First-principles data

Q: What does DFT-r2SCAN give for Ga₂Cs₂As₂O [C2/m]?
A: The mean distance from As to its 3 nearest neighbours is 2.534 Å.

Q: What does r2SCAN+D3(BJ) give for ScAsS₃ [P2₁/m]?
A: The mean distance from As to its 3 nearest neighbours is 2.366 Å.

Q: What does HSE06+D3 give for SbAs3Se6 [Pmc21]?
A: The mean distance from As to its 3 nearest neighbours is 2.497 Å.

Q: What does DFT-HSE06 give for K4In4As3P [P1]?
A: The mean distance from As to its 3 nearest neighbours is 2.740 Å.

Q: What does DFT-r2SCAN give for Ba3Hf3As5P [Cm]?
A: The mean distance from As to its 3 nearest neighbours is 2.769 Å and the mean distance from P to its 3 nearest neighbours is 2.684 Å.

Q: What does rev-vdW-DF2 give for Te₆AsP₇ [Pm]?
A: The mean distance from As to its 3 nearest neighbours is 2.592 Å and the mean distance from P to its 3 nearest neighbours is 2.591 Å.

Task: estimate the r2SCAN+D3(BJ) result for AsP₃ [P1̄].
Answer: mean distance from As to its 3 nearest neighbours 2.357 Å

Q: What does DFT-PBEsol give for Pb₄Na₂Rb₂Sb₃As [Cm]?
A: The mean distance from As to its 3 nearest neighbours is 2.850 Å and the mean distance from Sb to its 3 nearest neighbours is 2.987 Å.

Task: estimate the DFT-PBEsol result for In₄AsP₃S₄ [Cm].
Answer: mean distance from As to its 3 nearest neighbours 2.550 Å and mean distance from P to its 3 nearest neighbours 2.422 Å

Q: What does DFT-r2SCAN give for B₃AlNAs₂P [Amm2]?
A: The mean distance from As to its 3 nearest neighbours is 2.045 Å.